First-principles data

- MgNi2O4 [Cm, #8]: r²SCAN+U heat of formation -1.6 eV atom⁻¹
- Ti6VRh5 [Cmmm, #65]: DFT (r2SCAN) heat of formation -0.7 eV atom⁻¹
- YRhAu2 [I-4m2, #119]: DFT (r2SCAN) heat of formation -0.7 eV atom⁻¹
- KTlTaCl6 [P-31c, #163]: r²SCAN+rVV10 heat of formation -1.6 eV atom⁻¹
- FePd2Pt3 [Cmmm, #65]: DFT (r2SCAN) heat of formation -0.2 eV atom⁻¹
- potassium fluorochromate [P1, #1]: DFT (r2SCAN) heat of formation -2.2 eV atom⁻¹
- MgRuGa2 [Cmcm, #63]: DFT (r2SCAN) heat of formation -0.3 eV atom⁻¹
- V2(OH)2BrCl [P3m1, #156]: r²SCAN+U+rVV10 heat of formation -1.5 eV atom⁻¹
- C12H20N2NiO12 [P-1]: r²SCAN+U+rVV10 heat of formation -0.7 eV atom⁻¹
- Nb4RuPt3 [Pmmm, #47]: DFT (r2SCAN) heat of formation -0.6 eV atom⁻¹
- Ni6RhPt3 [P21/m, #11]: DFT (r2SCAN) heat of formation 0.0 eV atom⁻¹
- La2ScSi2 [Immm, #71]: DFT (r2SCAN) heat of formation -0.7 eV atom⁻¹